DFT results

Compound  Symmetry  System  Method  Remark  Result
amorphous In-Ga-Zn oxide (In:Ga:Zn = 2:1:2)  -  Ga atom (bonded to 4 O; 3.36 Å from the defect) at an O vacancy with one H 2.2 Å away (charge -1; as H on metal; the missing O was bonded to 3 In and 1 Ga; the metals nearest to the vacant site are Ga at 1.6 Å, In at 2.2 Å, In at 2.5 Å, In at 2.5 Å and Ga at 3.4 Å)  HSE06 on r²SCAN geometries  such values missed their lab check; a learned potential made the glass; it may ionize in a larger cell; metals trap two of the electrons, and in HSE06 such forms are almost never as stable as charge +1  quadrupole coupling C_Q of ⁷¹Ga 16.2 MHz
splitting of surface-bound SiH2Cl2 into surface-bound SiH2Cl and Cl on the Ni/Si-terminated (111) face of NiSi already carrying 8.6 CO adsorbates per square nanometer  -  1.16 nm² cell  harmonic transition-state theory on optB88-vdW//rev-vdW-DF2  the same calculation in rev-vdW-DF2 missed its lab check on clean surfaces' barriers; the surface itself rearranges; the layer rearranges into a higher form than its reference, and a lower one may exist; the barrier may be too high, as the path starts above the reactants' lowest state  log10 of the backward rate constant in s⁻¹ (300 °C, per site at unit coverages) -17.6
SiC  P63mc  Ni on Si's site at the Si core of the basal 90° Shockley partial, 4H polytype, Burgers vector 1/3⟨1-100⟩, line along ⟨11-20⟩, glide plane (0001), core structure: glide set, with the single-period reconstruction, one defect per 12.3 Å of line  r2SCAN  this method missed its lab check in Si  binding energy to the dislocation (positive if they attract, charge -1) 2.16 eV; binding energy to the dislocation (positive if they attract, charge +1) 3.13 eV; binding energy to the dislocation (positive if they attract, charge 0) 2.63 eV
wurtzite ZnO  P63mc  Cu on Zn's site next to a vacancy of O, net spin 0 μB at charge +1 and 1 μB at charge 0  r2SCAN  one charge is never the lowest (negative U); one vibration describes it poorly; such barriers missed their lab check, and real ones can be far lower  classical capture barrier from the configuration-coordinate curves (electron capture at charge +1) 0.32 eV; classical capture barrier from the configuration-coordinate curves (hole capture at charge 0) 0.01 eV
bare Pt(111) surface  -  reaction Pt(MeCp)Me3 → C9H15Pt* + H* (dissociative adsorption), 1.07 nm² cell  rev-vdW-DF2//r²SCAN+rVV10  r2SCAN+rVV10 missed its lab check on barriers; a more strongly bound state lies off this path; its electronic state is in doubt  activation barrier (from the adsorbed state) 0.79 eV; overall barrier (largest rise from any state to a later one) 0.79 eV
the reaction HCHO* → CH2* + O* on Mo(110) precovered with 3.6 PF3 per nm²  -  1.12 nm² cell  RPBE//rev-vdW-DF2  not checked against measurements  reaction energy (each species adsorbed separately) -1.73 eV
amorphous Si3N4 at surface coverages of 4.3 nm⁻² for NH2 and 4.3 nm⁻² for NH  -  band of the rock of NH2 bonded to Si (the lower in wavenumber of 2 such; one mode per cell) at the reacting site after the step N-H* + HfCl4 → N-HfCl3* + HCl, 1.2 nm² cell  r²SCAN+rVV10  not checked against measurements; one small patch, and a learned potential made the glass; the product may have lower forms  infrared intensity (per cell, field normal to the surface) 0.9 km/mol
pristine Rh(111)  -  C atom (bonded to 3 H and Si; one of 3 alike) of intact adsorbed SiMe3(OH), coverage 1.01 per nm²  r²SCAN on r²SCAN+rVV10 geometries  -  Bader charge of C (ground state) -0.81 e; Bader charge of C (with the core hole, counting its charge) -1.45 e; adsorbate's gain of Bader electrons with the core hole (which overstates the charge transfer) 0.31; range of the initial-state C 1s shifts over the like atoms (highest less lowest) 0.16 eV
monoclinic Al7BN8  Cm, no. 8  Cr_i, an ordered alloy  HSE06  -  distance from the Cr atom to its nearest neighbour, N (charge +3) 1.93 Å; distance from the Cr atom to its nearest neighbour, B (charge +1) 1.95 Å; distance from the Cr atom to its nearest neighbour, B (charge 0) 1.91 Å; distance from the Cr atom to its nearest neighbour, B (charge -1) 1.72 Å; distance from the Cr atom to its nearest neighbour, B (charge -3) 1.83 Å
amorphous form of Ga2O3  -  O atom (bonded to 3 Ga; 2.92 Å from the defect) at an O vacancy (charge +2; the missing O was bonded to 3 Ga; nearest metals Ga at 1.4 Å, Ga at 2.0 Å, Ga at 2.3 Å, Ga at 2.7 Å and Ga at 3.3 Å)  r2SCAN  not checked against measurements; a learned potential made the glass; without the cell's charged background, about 0.2 eV higher per unit of positive charge; with the core hole its sign may differ  initial-state O 1s binding-energy shift (relative to its element's mean in the defect-free film) 0.32 eV; initial-state O 1s binding-energy shift (relative to the same atom without the defect) -0.15 eV
amorphous Nb2O5  -  reaction Nb-O + NH3 → Nb-NH2 + H-O of one molecule with one Nb-O bond, at one 3.39 Å bond picked for a low transition state, with the attacked Nb bonded to 5 O, and the leaving O to 2 Nb at angles of 113° and 134° to the bond  PBE0-D3(BJ) on r²SCAN+rVV10 geometries  a learned potential made the glass; the attacked bond doesn't fully break  computed gap of the cell at Γ (at the transition state) 4.17 eV; computed gap of the cell at Γ (in the product) 4.78 eV
amorphous In-Ga-Zn oxide (In:Ga:Zn = 3:1:2)  -  Ga atom (with a share of the trapped electrons; neighbours O at 1.90, 1.94 and 1.95 Å; nearest metal Zn at 2.49 Å; 1.61 Å from the defect) at an O vacancy with one H 3.6 Å away (charge -1; as H on metal; the missing O was bonded to 3 In and 1 Ga; the metals nearest to the vacant site are Zn at 1.5 Å, Ga at 1.6 Å, In at 2.5 Å, Zn at 2.8 Å and Zn at 3.5 Å)  r2SCAN  such values missed their lab check; a learned potential made the glass; it may ionize in a larger cell; metals trap two of the electrons, and in HSE06 such forms are almost never as stable as charge +1  quadrupole coupling C_Q of ⁷¹Ga -17.4 MHz; field-gradient asymmetry η 0.42